Calculated properties

HSE predicts that the Li(Al)–Mg(Al) pair in aluminum nitride (charge 0, spin 3/2, about Cs symmetry, nucleus: N with 3 Al at 1.86 to 1.87 Å and 1 Li at 2.03 Å, 3.08 Å from the atom with the most spin) has an a_iso(¹⁴N) of 5.72 MHz, a nitrogen-14 anisotropic hyperfine parameter (A∥ − a)/2 of 2.48 MHz, a ¹⁴N nuclear quadrupole coupling constant of 0.80 MHz, a η_EFG of 0.04, a Voronoi spin population of the atom of 0.196 electrons and a s-orbital spin population in the atom's PAW sphere of 0.009 electrons.